Simulation summary

Task: estimate the r²SCAN+rVV10 result for an I atom (bonded to 3 Ir of the surface) of reacted HI (split into I (on Ir) and H (on Ir)) on Ir(111) (clean surface) (at a coverage of 0.98/nm²) (remark: other products may be lower).
Answer: shortest bond length I-Ir (to the surface) 2.68 Å, longest bond length I-Ir (to the surface) 2.71 Å and height above the adsorbate-free surface's top heavy atom 2.2 Å